Computed values

## MoTeSe [C2/m, #12]
GLLB-SC results
remark: doubtful
me*: 0.61 mₑ